According to ωB97M-V//r2SCAN+rVV10, the reaction [C2H3O2]* + Mo(NtBu)2(NMe2)2 → NMe2* + [C2H3O2]Mo(NtBu)2(NMe2) (Mo(NtBu)2(NMe2)2 = bis(tert-butylimido)bis(dimethylamido)molybdenum) at a full inhibitor layer of acetic acid (bound by AcOH + OH* → C2H3O2* + H2O; 3.4 per nm²) on amorphous SiO2 with 4.1 OH per nm² (1.45 nm² cell) (remark: not checked against measurements; from a constrained structure, not a true saddle; one patch of a glass that a learned potential made; the slab has a lower form) has a transition-state energy (relative to the separated reactants) of 0.17 eV and an activation barrier (from the adsorbed state) of 1.15 eV.